Computed values

Formula; Case; Method; Remark; Result
clean W(110); "reaction HfCl4 → HfCl3* + Cl* at a full inhibitor layer of CF3C2H4SH (bound by CF3C2H4SH → C3H4SF3* + ½ H2; 6.1 per nm²), 1.48 nm² periodic slab model"; rev-vdW-DF2//r2SCAN+rVV10; "not checked against measurements; a product has no bond to the surface, and might desorb; includes a rearrangement of the surface; the inhibitors move aside, over an unknown barrier"; reaction energy (from the separated reactants to the adsorbed products) 0.37 eV
wurtzite ZnO(0001) surface hydroxylated with 5.6 OH/nm² at bridging sites; "reaction O-H* + HfCl4 → O-HfCl3* + HCl at a full inhibitor layer of butanethiol (bound by BuSH + OH* → C4H9S* + H2O; 5.5 per nm²), less one molecule per cell,, 1.44 nm² periodic slab model"; HSE06-D3(BJ)//r2SCAN+rVV10; "not checked against measurements; other bonds change too; the polar slab has an unscreened field"; reaction energy (from the separated reactants to the separated products) -0.23 eV
clean Mo(110); "reaction [C7H5O2]* + MoCl5 → Cl* + [C7H5O2]MoCl4* at a full inhibitor layer of benzoic acid (bound by PhCOOH → C7H5O2* + ½ H2; 2.0 per nm²), 1.54 nm² periodic slab model"; rev-vdW-DF2//r2SCAN+rVV10; not checked against measurements; reaction energy (from the separated reactants to the adsorbed products) -1.55 eV
clean (100)-oriented TiN surface; "reaction Ru(cymene)(chd) → Ru(chd)* + cymene* (Ru(cymene)(chd) = (1,3-cyclohexadiene)(p-cymene)ruthenium) at a full inhibitor layer of bis(dimethylamino)dimethylsilane (bound by SiMe2(NMe2)2 → SiC4H12N* + C2H6N*; 1.1 per nm²), less one molecule per cell,, 1.78 nm² periodic slab model"; optB88-vdW//r2SCAN+rVV10; not checked against measurements; reaction energy (from the separated reactants to the adsorbed products) -1.93 eV
(-111) facet of monoclinic HfO2 bearing 2.3 terminal and 2.3 bridging hydroxyl (OH) groups per square nanometer; reaction O-H* + MoF6 → O-MoF5* + HF (with that O pulled off the surface), 1.31 nm² periodic slab model; optB88-vdW//r2SCAN+rVV10; not checked against measurements; reaction energy (from the separated reactants to the separated products) -2.38 eV
amorphous SiO2 film surface with an areal OH density of 4.1/nm²; "reaction O-H* + MoCl5 → O-MoCl4* + HCl at a full inhibitor layer of (dimethylamino)dimethyl(3,3,3-trifluoropropyl)silane (bound by SiMe2(C2H4CF3)(NMe2) + H* → SiC5H10F3* + C2H7N; 2.1 per nm²), 1.45 nm² periodic slab model"; optB88-vdW//r2SCAN+rVV10; "not checked against measurements; one patch of a glass that a learned potential made; the slab has a lower form"; "reaction energy (from the separated reactants to the adsorbed products) 0.37 eV; reaction energy (from the separated reactants to the separated products) 0.17 eV"
clean Cu(111); "reaction Hf(NMe2)4 → Hf(NMe2)3* + NMe2* (Hf(NMe2)4 = tetrakis(dimethylamido)hafnium) at a full inhibitor layer of isopropanol (bound by iPrOH → C3H7O* + ½ H2; 3.4 per nm²), 1.48 nm² periodic slab model"; optB88-vdW//r2SCAN+rVV10; "not checked against measurements; the inhibitors move aside, over an unknown barrier"; reaction energy (from the separated reactants to the adsorbed products) 1.26 eV
Ge(100)-(2×1), with one H on each dimer atom; reaction MoCl5 → MoCl4* + Cl*, 1.28 nm² cell; r2SCAN+rVV10; not checked against measurements; reaction energy (from the separated reactants to the adsorbed products, with the surface annealed) -0.92 eV
Ru(0001), with a quarter layer of O in hcp hollows (2×2); "reaction MoO2Cl2 → MoO2Cl* + Cl* at a full inhibitor layer of butanethiol (bound by BuSH → C4H9S* + ½ H2; 5.7 per nm²), 1.76 nm² cell"; r2SCAN+rVV10; "not checked against measurements; the inhibitors move aside, over an unknown barrier"; reaction energy (from the separated reactants to the adsorbed products) 0.40 eV
Si(100)-(2×1) surface with one NH2 and one H per dimer and all NH2 groups aligned on one side of the row; reaction N-H* + Hf(MeCp)2Me(OMe) → N-Hf(MeCp)2Me* + MeOH (Hf(MeCp)2Me(OMe) = methoxo(methyl)bis(methylcyclopentadienyl)hafnium), 1.18 nm² periodic slab model; optB88-vdW//r2SCAN+rVV10; not checked against measurements; "reaction energy (from the separated reactants to the adsorbed products) -0.29 eV; reaction energy (from the separated reactants to the separated products) 0.23 eV; reaction energy (from the separated reactants to the separated products, with the surface annealed) 0.00 eV; desorption energy of the gaseous product 0.52 eV"
a-Si3N4 with 4.3 NH2/nm² and 4.3 NH/nm²; "reaction [C6H5O]* + MoCl5 → Cl* + [C6H5O]MoCl4 at a full inhibitor layer of phenol (bound by phenol → C6H5O* + H*; 1.7 per nm²), 1.16 nm² periodic slab model"; HSE06-D3(BJ)//r2SCAN+rVV10; "not checked against measurements; its edge-sharing tetrahedra may be unusually reactive; one patch of a glass that a learned potential made; the slab has a lower form"; reaction energy (from the separated reactants to the separated products) 0.15 eV
clean Pt(111); reaction MoO2(acac)2 → MoO2(acac)* + acac* (MoO2(acac)2 = bis(acetylacetonato)dioxomolybdenum), 1.67 nm² periodic slab model; rev-vdW-DF2//r2SCAN+rVV10; "not checked against measurements; a structure isn't fully relaxed; its electronic state is in doubt"; reaction energy (from the separated reactants to the adsorbed products) -1.50 eV
Al2O3 (amorphous, 7.2 surface F per nm²); reaction F* + MoCl5 → Cl* + MoFCl4, 1.11 nm² periodic slab model; rev-vdW-DF2//r2SCAN+rVV10; "not checked against measurements; one patch of a glass that a learned potential made; other bonds change too; the slab has a lower form"; "reaction energy (from the separated reactants to the adsorbed products) -1.27 eV; reaction energy (from the separated reactants to the separated products) 1.23 eV; desorption energy of the gaseous product 2.49 eV"
clean Rh(111); reaction MoF6 → MoF5* + F*, 0.99 nm² periodic slab model; optB88-vdW//r2SCAN+rVV10; "not checked against measurements; its electronic state is in doubt; r2SCAN+rVV10's magnetism here may be an artefact"; reaction energy (from the separated reactants to the adsorbed products, with the surface annealed) -0.72 eV
wurtzite-type CoO(0001) surface with a bridging OH coverage of 5.7 nm⁻² (model of the native oxide of Co); "reaction O-H* + Ru(tmm)(CO)3 → O-Ru(CO)3(tmm·H)* (Ru(tmm)(CO)3 = tricarbonyl(trimethylenemethane)ruthenium) at a full inhibitor layer of butanethiol (bound by BuSH + OH* → C4H9S* + H2O; 5.7 per nm²), less one molecule per cell,, 1.40 nm² periodic slab model"; r2SCAN+rVV10; "not checked against measurements; other bonds change too"; reaction energy (from the separated reactants to the adsorbed products) 0.92 eV
native oxide of tungsten, modeled as amorphous WO3 with 4.1 OH per nm²; "reaction O-H* + MoO2Cl2 → O-MoO2Cl* + HCl at a full inhibitor layer of 3-hexyne (bound by hexyne + H* → C6H11*; 2.7 per nm²), 1.46 nm² periodic slab model"; HSE06-D3(BJ)//r2SCAN+rVV10; "not checked against measurements; one patch of a glass that a learned potential made"; "reaction energy (from the separated reactants to the adsorbed products) 0.49 eV; reaction energy (from the separated reactants to the separated products) 0.81 eV"
m-ZrO2(-111) hydroxylated with 4.5 bridging OH nm⁻²; "reaction [C2H3O2]* + HfCl4 → Cl* + [C2H3O2]HfCl3* at a full inhibitor layer of acetic acid (bound by AcOH + OH* → C2H3O2* + H2O; 4.5 per nm²), less one molecule per cell,, 1.33 nm² periodic slab model"; r2SCAN+rVV10; "not checked against measurements; in the adsorbed product the ligand only bridges to the surface"; reaction energy (from the separated reactants to the adsorbed products) -2.57 eV
uncovered cubic TaN(100) in a distorted form; "reaction Hf(NEtMe)4 → C12H31HfN4* + H* (by C-H scission, on the surface's metal atoms; Hf(NEtMe)4 = tetrakis(ethylmethylamido)hafnium), 1.54 nm² periodic slab model"; RPBE//r2SCAN+rVV10; "not checked against measurements; a structure isn't fully relaxed; its electronic state is in doubt; the ideal slab's distortion is peculiar to this cell"; reaction energy (from the separated reactants to the adsorbed products, with the surface annealed) -0.15 eV
hydroxylated rutile SnO2(110), with 4.7 terminal OH and 4.7 bridging OH per nm²; reaction Ru(dmbd)(CO)3 → Ru(dmbd)(CO)2* + CO (Ru(dmbd)(CO)3 = tricarbonyl(2,3-dimethylbutadiene)ruthenium), 1.29 nm² cell; optB88-vdW//r2SCAN+rVV10; "not checked against measurements; sensitive to the slab's thickness"; "reaction energy (from the separated reactants to the adsorbed products) 0.48 eV; reaction energy (from the separated reactants to the separated products) 0.61 eV; desorption energy of the gaseous product 0.13 eV"
4H-SiC(0001), with one OH on each top Si atom; reaction O-H* + Hf(OtBu)4 → O-Hf(OtBu)3* + tBuOH (Hf(OtBu)4 = tetrakis(tert-butoxo)hafnium), 1.80 nm² cell; rev-vdW-DF2//r2SCAN+rVV10; "not checked against measurements; on the hexagonally stacked one of this polytype's two terraces"; reaction energy (from the separated reactants to the separated products) -1.18 eV
disordered RuO2/Ru(0001) with 3.8 OH nm⁻², a stand-in for ruthenium's native oxide; "reaction [C2H3O2]* + Ru(EtCp)2 → EtCp* + [C2H3O2]Ru(EtCp) (Ru(EtCp)2 = bis(ethylcyclopentadienyl)ruthenium) at a full inhibitor layer of acetic acid (bound by AcOH + OH* → C2H3O2* + H2O; 3.8 per nm²), 1.57 nm² periodic slab model"; rev-vdW-DF2//r2SCAN+rVV10; "not checked against measurements; its electronic state is in doubt; one patch of a glass that a learned potential made"; reaction energy (from the separated reactants to the separated products) 2.61 eV
OH-terminated a-MoO3 (4.1 OH/nm²) as a model for molybdenum native oxide; "reaction Hf(NMe2)4 → Hf(NMe2)3* + NMe2* (Hf(NMe2)4 = tetrakis(dimethylamido)hafnium) at a full inhibitor layer of butylphosphonic acid (bound by BuPO3H2 + OH* → PC4H10O3* + H2O; 3.4 per nm²), less one molecule per cell,, 1.46 nm² periodic slab model"; rev-vdW-DF2//r2SCAN+rVV10; "not checked against measurements; a structure isn't fully relaxed; one patch of a glass that a learned potential made; other bonds change too; the reference layer relaxed to a lower form"; reaction energy (from the separated reactants to the adsorbed products) -1.93 eV
clean Co(0001); reaction Mo(PhEt)2 → Mo(PhEt)* + PhEt* (Mo(PhEt)2 = bis(ethylbenzene)molybdenum), 1.47 nm² periodic slab model; optB88-vdW//r2SCAN+rVV10; "not checked against measurements; a structure isn't fully relaxed"; reaction energy (from the separated reactants to the adsorbed products) -2.95 eV
Si0.5Ge0.5(100)-(2×1):H (1 H per dimer atom); reaction Ge-H* + MoO2Cl2 → Ge-Cl* + MoHO2Cl, 1.22 nm² periodic slab model; optB88-vdW//r2SCAN+rVV10; "not checked against measurements; one random arrangement of the alloy"; "reaction energy (from the separated reactants to the adsorbed products) 0.07 eV; reaction energy (from the separated reactants to the separated products) 0.58 eV; desorption energy of the gaseous product 0.51 eV"